DFT results

At the r2SCAN on r2SCAN+rVV10 geometries level, the 180° domain wall on (010) in polar orthorhombic (Pca21) Hf0.500Zr0.500O2 (with the tetragonal pattern reversed and the polar layers in register, which is locally Pbca, one random arrangement of 168 sites) (remark: not checked against measurements) shows a wall energy of -20 mJ/m².
At the LDA on r2SCAN+rVV10 geometries level, the 180° ferroelectric domain wall parallel to (010) in the polar orthorhombic (Pca2_1) phase of Hf$_{0.5}$Zr$_{0.5}$O$_{2}$ (with the tetragonal pattern kept and the polar layers shifted by half a cell, cations ordered in planes that alternate along a) (remark: not checked against measurements) shows a wall energy of 344.2 mJ/m² and a barrier for the whole wall to move one step (with oxygen staying in its cation tetrahedron) of 95.9 mJ/m².